With RPBE//rev-vdW-DF2, we obtain for the reaction HfCp2* → Hf(Cp)* + (Cp)* on Si-terminated HfSi(210) (axes b < c < a) (remark: DFT didn't follow the whole path) a reaction barrier measured from the adsorbed reactant of 0.59 eV. With PBEsol on rescaled r2SCAN geometries, we obtain for decohesion at a (100) layer of yttrium atoms substituting for molybdenum in cubic Mo [Im-3m] (1 Y per 4 primitive in-plane unit cells (planar density 2.52 × 10¹⁴ cm⁻²), electrically neutral cell, fracture plane between layers initially 1.58 Å apart) (remark: not checked against measurements; may be of another magnetic state) a change in rigid work of separation per Y atom relative to the pure crystal of -2.57 eV, a rigid-block cohesive strength estimated at the separation of maximum traction in r2SCAN of 35.6 GPa and a relative change in peak traction compared with the pure crystal, estimated at the r2SCAN peak opening of -15.6 %. Calculations on the reaction Ni(acac)2(g) + 2 BH3(g) → Ni(s) + 2 BH2OC(CH3)(CHC(CH3)(O))(g) + H2(g) (acac: acetylacetonate) with ωB97M(2) with measured sublimation enthalpies (remark: the same calculation in ωB97M-V missed its lab check) yield a heat of reaction at 298 K (ΔH) of -3.38 eV. Calculations on the (110) surface of BaSnO3 [Pm-3m] (cubic perovskite structure, 17.5 Å slab, with a stepped cut in a cell of 5.84 × 8.27 Å) with r²SCAN (remark: may depend on the slab's thickness; may be a surface state) yield an ionization energy from the highest occupied level of 6.35 eV.